compound  symmetry  case  measured  theory  remark  surface energy γ [J/m²]
TiW  Cmmm  (100) surface, 6.3 Å film  -  SevenNet-l3i5 (machine-learned potential)  -  2.89
VNa₃O₄ (100)  I4̄2m  film 10.0 angstroms in thickness  -  DFT-PBE  doubtful: it includes the strain energy of another functional's geometry  0.74
InCa₂N (001)  Cmcm  film 5.0 angstroms in thickness  -  DFT-PBE  -  0.54
In2GaAs2Sb  P3m1  (11-20) surface, 8.8 Å film  -  DFT (LDA)  doubtful: it includes the strain energy of another functional's geometry  0.54
galena (PbS)  Fm-3m  (110) surface, 18.8 Å film  -  DFT (LDA)  doubtful: it includes the strain energy of another functional's geometry  0.58
NaCl-type YAs (001)  -  film 17.5 angstroms in thickness  -  DFT-PBEsol  doubtful: it includes the strain energy of another functional's geometry  0.79
AlGaP₂ (100)  P4̄m2  film 5.8 angstroms in thickness  -  DFT-PBEsol  doubtful: it includes the strain energy of another functional's geometry  1.03
B2 AlRu (110)  Pm3̄m  film 4.2 angstroms in thickness  -  DFT-PBE  doubtful: it includes the strain energy of another functional's geometry  2.35
InZnNiSb (112̄0)  P3m1  film 6.4 angstroms in thickness  -  DFT-PBE  -  0.76
FeNaAs (100)  P4/nmm  film 9.7 angstroms in thickness  -  PET-OMat-S (machine-learned potential)  -  0.70
Pb₂SeTe (110)  P4mm  film 9.5 angstroms in thickness  -  DFT (LDA)  doubtful: it includes the strain energy of another functional's geometry  0.30
ZnSiPAs (010)  Cc  film 7.7 angstroms in thickness  -  DFT-r2SCAN  -  0.87
NiSi  Pmmn  (100) surface, 7.4 Å film  -  DFT-r2SCAN  doubtful: it includes the strain energy of another functional's geometry  1.65
ThTi2O6  C2/m  (010) surface, 7.6 Å film  -  DFT-PBEsol  -  0.90
bcc Fe (001)  Im3̄m  film 7.1 angstroms in thickness  Fe (Im-3m): mean surface energy = 2 J/m² (rounded value)  DFT-PBEsol  doubtful: it includes the strain energy of another functional's geometry  2.96
w-BN  P63mc  (10-10) surface, 15.5 Å film  -  PET-OMat-S (machine-learned potential)  -  2.07
CoTiSi (001)  Pnma  film 3.4 angstroms in thickness  -  PET-OMat-S (machine-learned potential)  -  2.32
Sb₄Te₅Se (010)  Cm  film 6.3 angstroms in thickness  -  DFT-PBEsol  -  0.42
Cd₂SSe (112̄0)  P3m1  film 6.3 angstroms in thickness  -  DFT (LDA)  doubtful: it includes the strain energy of another functional's geometry  0.46
LaBC (100)  I4mm  film 6.0 angstroms in thickness  -  r2SCAN+SOC  doubtful: it includes the strain energy of another functional's geometry  1.30
MnW₃ (0001)  R3̄m  film 3.6 angstroms in thickness  -  MACE-MPA-0 (machine-learned potential)  -  3.08
TiGe2O6  C2  (001) surface, 17.6 Å film  -  DFT-PBE  -  0.43
CuBS₂ (110)  I4̄2d  film 3.5 angstroms in thickness  -  DFT-PBE  doubtful: it includes the strain energy of another functional's geometry  0.10
beta-NbNO (010)  -  film 5.0 angstroms in thickness  -  vdW-DF-cx  doubtful: it includes the strain energy of another functional's geometry  3.12